Calculated properties

We ran rev-vdW-DF2 on one Rh atom replacing one Al atom 1.1 Å under the Al-terminated (110) face of Al3Ti and found that its height of Rh above the clean surface's top atoms is -1.26 Å, its displacement of Rh from the lattice site is 0.15 Å, its distance from Rh to the nearest Al is 2.69 Å, its distance from Rh to the nearest Ti is 2.76 Å, its Bader charge of Rh is -1.96 e and its largest displacement of a host atom is 0.16 Å.